Task: estimate the r2SCAN+rVV10 result for LaCuI [P-3m1, trigonal].
Answer: mean Bader basin volume (La) 24.1 Å³, mean Bader basin volume (Cu) 20.6 Å³ and mean Bader basin volume (I) 46.6 Å³

Task: estimate the r2SCAN+rVV10 result for Cs<sub>2</sub>ReBr<sub>2</sub>Cl<sub>4</sub> [I4/mmm, tetragonal].
Answer: calculated band gap 1.97 eV